{"compound": "product complex of the gas-phase ligand exchange AlF3 + Al(N(CH3)2)3 → Al(N(CH3)2)F2 + Al(N(CH3)2)2F", "system": "S = 0", "method": "ωB97X-D3(BJ)", "r(Al–F) of the scissile bond [Å]": 3.93, "MBO of the Al–F bond that breaks in the reaction": 0.00, "r(Al–N) of the scissile bond [Å]": 1.96, "MBO of the Al–N bond that breaks in the reaction": 0.66, "separation of the aluminum and nitrogen atoms between which the reaction forms a bond [Å]": 1.91, "Mayer bond order (MBO) of the Al–N bond created during the reaction": 0.71}